Calculated properties

Formula & Space group & System & Functional & Remark & Result \\
\hline
cyclo[CCH(O)CH$_2$CH$_2$CCHCH$_2$CH$_2$]* + O* → cyclo[CCH(O)CH$_2$CH$_2$CCHCH$_2$CH]* + OH* on Ir(111) & - & - & harmonic transition-state theory on rev-vdW-DF2 & this method missed its lab check on barriers & log10(k$_f$/s⁻¹) at 200 °C, per site at unit coverages 4.3; log10(k$_f$/s⁻¹) at 300 °C, per site at unit coverages 5.9; log10(k$_f$/s⁻¹) at 400 °C, per site at unit coverages 7.0; lg(k$_{rev}$/s⁻¹) at 300 °C, site-normalised, unit coverages 2.6 \\
*CH$_3$C → *CH$_2$C + *H over Ni(111) & - & - & harmonic transition-state theory on r2SCAN+rVV10//rev-vdW-DF2 & the same calculation in rev-vdW-DF2 missed its lab check on barriers & log10 of the forward rate coefficient in s⁻¹ at 200 °C 4.7; log10 of the forward rate coefficient in s⁻¹ at 300 °C 6.1; log10 of the forward rate coefficient in s⁻¹ at 400 °C 7.0; lg(k$_{rev}$/s⁻¹) at 300 °C, site-normalised, unit coverages 6.9 \\
amorphous InGaZnO4 of low density (4.75 g/cm³) & - & Zn atom (bonded to 4 O at 1.91 to 2.15 Å), defect-free, quenched sample 2 & HSE06 on r2SCAN geometries & such values missed their lab check; a learned potential made the glass & nuclear quadrupole coupling constant C_Q of ⁶⁷Zn 44.5 MHz \\
ZrO$_2$:In (Pca2₁, 6.25% cation-site substitution, 1.56% of O sites vacant for charge balance) & - & coherently strained (001) film, -2% biaxial, disorder represented by one Zr$_{30}$In$_2$O$_{63}$ quasirandom cell, single ferroelectric domain, 1-axis long, 3-axis parallel to the fluorite-referenced polarization & r2SCAN+rVV10 & functionals disagree widely & clamped-ion piezoelectric stress constant e33 0.65 C/m2; ionic contribution to the piezoelectric coefficient e33 -1.38 C/m2 \\
diamond cubic Si & Fd-3m & vanadium (V, which isn't a vacancy) on Si's site, charge -1, spin 1, about Td symmetry & DD-PBE0 on HSE06 geometries & - & net unpaired spin on all silicon atoms combined -0.04 electrons; net unpaired spin on all vanadium atoms combined 2.04 electrons \\
amorphous SiO$_2$ film surface with an areal OH density of 4.1/nm² & - & reaction [C2H3O2]* + MoOF4 → F* + [C2H3O2]MoOF3 at a full inhibitor layer of acetic acid (bound by AcOH + OH* → C2H3O2* + H2O; 3.4 per nm²), surface cell area 1.45 nm² & rev-vdW-DF2//r2SCAN+rVV10 & not checked against measurements; from a constrained structure, not a true saddle; one patch of a glass that a learned potential made; the slab has a lower form & apparent activation energy relative to the separated reactants -0.21 eV; surface reaction barrier starting from the adsorbed state 0.66 eV \\
gas-phase dissociative attachment (e + GeCl$_2$(NH$_3$) → Cl + GeCl(NH$_3$)⁻, anion made up of weakly associated fragments) & - & - & B2GP-PLYP-D3(BJ)//ωB97X-D3(BJ) & not checked against measurements & thermochemical threshold at 0 K 3.42 eV \\
Al2Ca & Fd-3m & interstitial O & RPBE & not checked against measurements & relative formation energy of O (most stable site = 0) under extreme Al-rich conditions, at which a native defect forms at no energy cost 0.00 eV; relative formation energy of O (most stable site = 0) under extreme Ca-rich conditions, at which a native defect forms at no energy cost 0.00 eV; formation energy above that of the most favorable O site, for chemical potentials at the middle of their allowed range 0.00 eV \\
reactant complex of the gas-phase ligand exchange WH2Cp2 + Al(CH3)2Cl → WHCp2Cl + AlH(CH3)2 & - & spin singlet & ωB97X-D3(BJ) & - & entropy with respect to the infinitely separated reactants (298 K, 1 bar) -187.6 J/(mol K); W–Al distance for the extra bond between the two reactants 2.93 Å; Mayer bond order (MBO) of the additional W–Al bond linking the reactants 0.38; H–Al distance for the extra bond between the two reactants 2.19 Å; Mayer bond order (MBO) of the additional H–Al bond linking the reactants 0.12; total Hirshfeld charge of the reactant 1 fragment 0.43 e \\
α-aluminum trifluoride & - & N$_{\mathrm{F}}$ & HSE06 hybrid DFT & - & PL FWHM (300 K, hole capture, initial charge -1) 0.90 eV \\
an isolated pair of neutral F atoms & - & lowest electronic state found, head-on collision, by centre-of-mass energy & scalar-relativistic r2SCAN & not checked against measurements & distance of closest approach at 1000 eV 0.2803 Å; distance of closest approach at 3000 eV 0.1562 Å \\
aqueous [Cu(C5H5N)(H2O)4]²⁺ & - & square pyramidal, doublet, ligand bound by 1 ring N; ligand, in any protonation state: pyridine & B3LYP-D4/C-PCM with no outer waters & - & harmonic frequency of the highest-energy normal mode 3831 cm^-1 \\
vacuum-separated ZrO$_2$ (001) slab containing 6 cation planes and constructed from the non-centrosymmetric orthorhombic structure (space group Pca2_1) & - & polar axis c, 1×2 cell, with 2 × (OH⁻ added on the positive face and H⁺ added on the negative face), doped with 2 N for O and 1 O vacancy per 53 Å² cell, dopants in the outermost cation layer at the polarization's positive face & PBEsol on r2SCAN+rVV10 geometries & the same calculation in r2SCAN+rVV10 missed its lab check; includes a lasting rearrangement of the host; the doped film is only metastable with the dopants in the middle & dopant segregation energy with respect to the film centre (negative if favourable) -0.960 eV per N \\
Si$_{28}$B$_{24}$N$_{54}$C$_8$H$_{10}$ model of amorphous SiBCN with 8 at.% hydrogen & - & reaction Si-C + NH3 → Si-NH2 + H-C of one molecule with one Si-C bond, scission of a representative 1.82 Å bond, with 3 N and 1 C around the attacked silicon and 2 B and 2 Si around the leaving carbon, whose other bonds lie 104°, 111° and 119° from it & PBE0-D3(BJ) on r2SCAN+rVV10 geometries & barely checked against measurements; the glass is a bond-switching model; other bonds change too; this glass's gap and easiest reactions may be those of defects; probably about 0.2 eV too low, to judge by coupled cluster on molecules & relative TS energy ΔE$_{TS}$ (w.r.t. the gas-phase reactant and guest-free glass) 8.75 eV; barrier height from the molecule's lowest-energy configuration adjacent to the bond 0.73 eV \\
gas-phase dissociative electron attachment e⁻ + n-C3F7OCF=CF2 → n-C3F7⁻ + CF2CFO & - & parent molecule: perfluoro(propyl vinyl ether) & PBE0-D3(BJ)//ωB97X-D3(BJ) & not checked against measurements & thermochemical threshold at 0 K 0.17 eV \\
amorphous mixed oxide of indium, gallium and zinc in the atomic proportions 4:1:1 & - & O atom (bonded to 4 In; 2.72 Å from the defect) at an O vacancy holding one H (charge +1; as H on metal; the missing O was bonded to 3 In and 1 Ga; nearest metals In at 2.2 Å, In at 2.3 Å, Zn at 2.8 Å, In at 2.8 Å and Ga at 3.3 Å) & r2SCAN meta-GGA & not checked against measurements; a learned potential made the glass; without the cell's charged background, about 0.2 eV higher per unit of positive charge; with the core hole its sign may differ & initial-state chemical shift of the O 1s binding energy from its mean in the defect-free film 0.02 eV; O 1s BE shift (initial state only, same atom, defective minus pristine) 0.19 eV \\
the gas-phase dissociation LaF3⁻ → LaF2⁻ + F & - & - & ωB97M-V//ωB97X-D3(BJ) & not checked against measurements & reaction energy for dissociation at 0 K 6.53 eV \\
gas-phase reaction e + ClNO → NO + Cl⁺ + 2e & - & - & B2GP-PLYP-D3(BJ)//ωB97X-D3(BJ) & not checked against measurements & thermochemical threshold at 0 K 14.36 eV \\
the gas-phase dissociative ionization e⁻ + Co(allyl)(CO)2 → Co(allyl)(CO)⁺ + CO + 2 e⁻ & - & - & ωB97M-V//ωB97X-D3(BJ) & not checked against measurements; far from the other functionals; the double hybrid and the other functionals disagree; spin-contaminated & thermochemical threshold at 0 K 8.10 eV \\
Cu(110) slab with a single B-for-Cu substitution at 1.2 Å depth & - & B does not stay on-site when relaxed & r2SCAN+rVV10 on rescaled rev-vdW-DF2 geometries & the same calculation in rev-vdW-DF2 missed its lab check on pure metals; a whole plane shifted sideways, so it may depend on the slab's size; reference state: a whole plane shifted sideways, so it may depend on the slab's size & segregation energy relative to the equivalent site 3.7 Å below the surface (negative if this site is favored) -0.49 eV \\
In-substituted SiGe (F-43m, 3.7% In occupancy on the Ge site, 8.7×10²⁰ cm⁻³) & - & ordered alloy phase, periodic dopants in the neutral charge state, undoped r2SCAN lattice vectors, spin-orbit effects omitted & TASK on r2SCAN geometries & not checked against measurements & conduction valley offset ΔE$_L$ from the band edge (undoped host) 0.541 eV; Δ(E$_L$ − E$_c$) of the L conduction valley on doping -0.001 eV \\
3C-SiC (space group F-43m) with 0.926% of the C atoms replaced by Ga (4.5×10²⁰ cm⁻³) & - & neutral dopants in a periodic supercell, undoped r2SCAN lattice parameters, without SOC & r2SCAN meta-GGA & not checked against measurements & calculated mean energy of the majority-spin in-gap impurity band above the valence band maximum 0.80 eV; calculated E$_{min}$ − E$_{VBM}$ for the majority-spin impurity band in the gap 0.73 eV; calculated top of the majority-spin in-gap impurity band relative to the VBM 0.86 eV; fractional occupation of the majority-spin impurity band in the band gap 100 %; dopant (Ga) contribution to the spin-majority defect band in the gap 29 %; weight of the majority-spin in-gap impurity band on the neighbors of Ga 23 % \\
gas-phase reaction VCp2 + NH3 → VCp(NH2) + CpH & - & - & ωB97M(2)//PBE0-D3(BJ) & not checked against measurements & reaction enthalpy at 298 K 201.3 kJ mol⁻¹ \\
amorphous In-Ga-Zn oxide (In:Ga:Zn = 2:1:1) & - & O atom (bonded to 2 In and 1 Ga at 1.88 to 2.20 Å), defect-free, quenched sample 1 & HSE06 on r2SCAN geometries & such values missed their lab check; a learned potential made the glass & ¹⁷O NMR quadrupolar coupling parameter C_Q 5.39 MHz \\